Computed values

According to r2SCAN+rVV10, a neutral Bi atom on Si's site in Br-covered Si(001)-2×1 (2.36 nm² cell) (remark: this method missed its lab check) has a segregation energy from layer 9 to layer 6, negative if favorable of 0.01 eV and a ΔE$_{seg}$ (ninth layer to top layer, Br of that site removed as ½ Br$_2$), negative if favourable of -0.53 eV.

At the r2SCAN+rVV10 level, a neutral P atom on Si's site in clean Si(001)-2×1, strained by +1.5% in its plane (2.44 nm² cell) (remark: this method missed its lab check; the reference's carrier lies at the surface, so it depends on that one's depth) shows an E$_{seg}$ from layer 9 to layer 6, negative if favourable of -0.12 eV.

According to HSE06-D3(BJ)//r2SCAN+rVV10, a neutral In atom on Si's site in H-covered Si(001)-2×1 (2.36 nm² cell) (remark: r2SCAN+rVV10 missed its lab check; its electronic state is in doubt) has an E$_{seg}$ from layer 9 to layer 6, negative if favourable of -0.02 eV and a segregation energy from the ninth atomic layer to the top atomic layer, with that site's H gone to the gas as ½ H2 (negative if favourable) of -0.74 eV.

At the RPBE//r2SCAN+rVV10 level, a neutral Ga atom on Si's site in −3.0% biaxially strained Si(001)-2×1 with H termination (2.22 nm² cell) (remark: r2SCAN+rVV10 missed its lab check) shows an E$_{seg}$ from layer 9 to layer 6, negative if favourable of 0 eV and a segregation energy from the ninth atomic layer to the top atomic layer, with that site's H gone to the gas as ½ H2 (negative if favourable) of -0.14 eV.

At the r2SCAN+rVV10 level, a neutral Sn atom on Si's site in Si(001) surface with a 2×1 surface unit cell and Br termination (2.36 nm² cell) (remark: this method missed its lab check) shows a segregation energy from layer 9 to layer 6, negative if favorable of -0.01 eV.

At the rev-vdW-DF2//r2SCAN+rVV10 level, a neutral Ge atom on C's site in C(001)-(2×1):H (1.01 nm² cell) (remark: r2SCAN+rVV10 missed its lab check) shows a segregation energy from layer 9 to layer 6, negative if favorable of -0.04 eV.

At the r2SCAN+rVV10 level, a neutral Sn atom on C's site in C(001)-(2×1):H (1.01 nm² cell) (remark: this method missed its lab check; includes a rearrangement of the surface) shows a segregation energy from layer 9 to layer 6, negative if favorable of -0.09 eV.